| crystal | space group | functional | result |
|---|---|---|---|
| Mg2Ga2Al3 | C2/m | r2SCAN meta-GGA | absolute value of the nuclear quadrupole coupling constant of gallium 9.86 MHz; highest ν_NQR(Ga) 5.26 MHz |
| Ca6VN5 | P6_3/mcm | r2SCAN meta-GGA | energy above the ground-state hull 39 meV/atom; cohesive energy per atom 4.57 eV/atom; theoretical density 2.89 g/cm^3 |
| HfS3 | Cmcm | r2SCAN+rVV10 shifted to the HSE06 gap | refractive index in the long-wavelength limit 2.67; optical dielectric constant 7.11; n(589 nm) 2.87; static electronic birefringence 0.285; optical birefringence at 589 nm 0.336; direct-transition absorption onset at α = 1 × 10⁴ cm⁻¹ 2.39 eV |
| PaGe3 | Pm-3m | r2SCAN meta-GGA | unscreened Drude plasma energy 7.14 eV; lowest plasmon excitation energy 16.95 eV; localized surface plasmon resonance quality factor −ε1/ε2 at 633 nm 0.01; solar absorptance αs (opaque) 34 %; fraction of daylight transmitted by a 10-nm-thick film 19 %; average interband ε₂ between 800 and 2500 nm 26 |